DFT results

At the PBEsol level, CoGe (cobalt monogermanide) [R-3m] (-0.5% biaxial strain in the (11-20) plane) shows a unit-cell parameter c of 10.91 Å, a mass density of 8.893 g cm⁻³, an average nearest-neighbor distance of 2.425 Å, a minimum first-shell coordination distance d_min of Ge of 2.425 Å, a longest Ge–neighbour distance in the first coordination sphere of 2.434 Å and an out-of-plane strain ε_⊥ for the (11-20) orientation of 0.618 %. When unstrained CoGe (Ni3Sn4 type, C2/m) is measured, the density is 8.24 g/cm³ (pycnometric).